Calculations on Sr5Mg in P-62m with mBEEF yield a formation energy per atom of 0.1 eV atom⁻¹.
With MACE-MPA-0 (machine-learned potential), we obtain for AlCuLaSi2 in I-4m2, tetragonal a K_0 of 91 GPa.
With r²SCAN, we obtain for Al4InP4Sb in R3m, rhombohedral a CBM effective mass of 0.35 m_0.
With GGA-PBEsol, we obtain for Sc4TiVNi6 in C2/m a V/N of 14 Å3/atom.